Simulation summary

the Gd-Co-Ir-Pt compound Gd2CoIr5Pt4 (space group Immm) was studied in GGA-PBEsol, where its mean distance from Co to its 8 nearest neighbours equals 2.563 Å.
Within r2SCAN meta-GGA, Co2NiCu3Zn3Al3 (space group Cmm2) is found to have a mean distance from Co to its 8 nearest neighbours of 2.472 Å.